| formula | space group | case | theory | remark | result | measured |
|---|---|---|---|---|---|---|
| Ba2CN2Br2 | C2/m | (010) surface, 9.2 Å film | HSE06 | - | E_vac − E_VBM 5.40 eV | - |
| K₂NaLiAg₄I₈ | P222 | - | r²SCAN | - | calculated E_gap 2.17 eV | - |
| AgHg₂InSeS₃ | Cm | - | SCAN0 | - | calculated E_gap 1.48 eV | - |
| Nb₄N₃ | Fmmm | - | r²SCAN | - | average volume per atom 11.9 A^3/atom | - |
| BeCu₂Cl₄ | I4̄2m | neutral Be antisite on the Cu site, 35-atom cell, μ_i = μ_i(pure element) | HSE06 | doubtful: it includes the strain energy of another functional's geometry | energy of formation 2.07 eV | - |
| Pb₅Se₅S | C2/m | - | PET-MAD-S 1.6 (machine-learned potential) | - | bulk modulus B 40 GPa | - |
| Sc₃Ga₅N₈ | I4̄m2 | - | LDA | - | average volume per atom 12.1 A^3/atom | - |
| In₂Ga₃P₅ | C2 | neutral P monovacancy (site 1 of 3), 30 atoms/cell | HSE06 | - | calculated largest energy gap near the Fermi level 1.314 eV; calculated highest occupied to lowest unoccupied eigenvalue gap 0.000 eV | Ga0.6In0.4P (alloy, F-43m): optical gap = 1.85 eV (approximate, 3.5-4 nm film made by ion implantation on GaP(111), optical absorption) |